Simulation summary

Crystal; System; Method; Remark; Result
Si(100)-p(2×2) (clean, buckled dimers); "band of the antisymmetric Si-C stretch of CH3 bonded to Si (mixed with the rock of CH3 bonded to Si; one mode per cell) at the reacting site after the step SiMe3(NMe2) → SiMe3* + NMe2*, supercell cross-section 1.2 nm²"; r²SCAN+rVV10; "not checked against measurements; this method's intensities are noisy on Si and Ge, and weak ones by twofold or more; the product may have lower forms"; IR band intensity per simulation cell (electric field along the surface normal) 0.1 km/mol
hydroxylated α-cristobalite SiO2(101) with 4.9 single silanols per nm²; "reaction O-AlMe(OiPr)* → O-AlHMe* + Me2C=O (β-hydride elimination; following O-H* + AlMe2(OiPr) → O-AlMe(OiPr)* + CH4; the grafted Al is bonded to one O and one OH of the surface), periodic surface cell, 1.63 nm²"; ωB97M-V//r²SCAN+rVV10; not checked against measurements; "overall reaction energy, products separated 2.71 eV; reaction energy including product desorption, at the best site found 2.56 eV; E_rxn, adsorbed final state, no desorption 1.86 eV; desorption energy of the gaseous product 0.85 eV"
bare tungsten(110); "reaction TaCl5 → TaCl4* + Cl* at a full inhibitor layer of butanethiol (bound by BuSH → C4H9* + S* + ½ H2; 2.7 per nm²), less one molecule per cell,, simulation cell cross-section 1.48 nm²"; optB88-vdW//r²SCAN+rVV10; "not checked against measurements; the inhibitors move aside, over an unknown barrier"; energy of the adsorbed products relative to the separated reactants -2.73 eV
the aqueous conversion of [ZrF2(H2O)6]²⁺ (dodecahedral, singlet) to [ZrF2(H2O)5]²⁺ (capped trigonal prismatic, singlet); balanced by liquid water; r²SCAN-D4/SMD//B3LYP-D4 with no outer waters; not checked against measurements; change in standard Gibbs free energy at 25 °C 5.2 kJ mol⁻¹